formula  system  theory  remark  log10 of the net rate per site in s⁻¹, ignoring competing reactions (150 °C)  log10 of the net rate per site in s⁻¹, ignoring competing reactions (250 °C)  log10 of the net rate per site in s⁻¹, ignoring competing reactions (350 °C)  log10 of the net rate per site in s⁻¹, ignoring competing reactions (450 °C)
bare (100) face of TiN  reaction C4H10N* → C4H9N + H* at a full inhibitor layer of butylamine (bound by BuNH2 → C4H10N* + ½ H2; 5.6 per nm²), supercell area of 1.78 nm²  transition-state theory on rev-vdW-DF2//r2SCAN+rVV10  r2SCAN+rVV10 missed its lab check on layers' densities and losses  -5.1  -0.6  2.5  4.7